First-principles data

With DFT-r2SCAN, we obtain for ordered YSe₀.₇₅S₀.₂₅ (space group Cmmm, orthorhombic) a DOS at the Fermi level of 0.37 per eV per atom.